DFT results

crystal	space group	functional	remark	result
CsTlFe₂Cl₆	No. 15	r2SCAN+U+rVV10	-	calculated minimum direct band gap 2.92 eV; calculated SOC-corrected band gap 2.90 eV
TlSe-type KInS₂	No. 140	HSE06	-	calculated minimum direct band gap 3.26 eV; calculated SOC-corrected band gap 3.24 eV
CsLu₂Cu₃Se₅	No. 63	HSE06	-	calculated minimum direct band gap 2.29 eV; calculated SOC-corrected band gap 2.11 eV
C₈H₁₆CuN₈Pt	No. 2	HSE06	-	calculated minimum direct band gap 4.14 eV; calculated SOC-corrected band gap 3.93 eV
C₆H₁₁N₉O₁₀	No. 4	HSE06	-	calculated minimum direct band gap 3.60 eV; calculated SOC-corrected band gap 3.54 eV
K₂LaSmSe₄	No. 10	r2SCAN+rVV10	4f levels left out	calculated minimum direct band gap 2.37 eV
K2Se2O5	P1	HSE06	-	calculated minimum direct band gap 5.17 eV; calculated SOC-corrected band gap 4.86 eV
CsNaB₂Cl₈	No. 147	r2SCAN+rVV10	-	calculated minimum direct band gap 6.67 eV
C8H16Cl5NbO2	P-1	r2SCAN+rVV10	-	calculated minimum direct band gap 2.72 eV
RbPdH	Cmcm	HSE06	-	calculated minimum direct band gap 1.85 eV; calculated SOC-corrected band gap 1.74 eV
Fr₂NaGdI₆	No. 225	HSE06	-	calculated minimum direct band gap 3.96 eV; calculated SOC-corrected band gap 3.61 eV
orthorhombic perovskite CaVO₃	-	HSE06	-	calculated minimum direct band gap 1.76 eV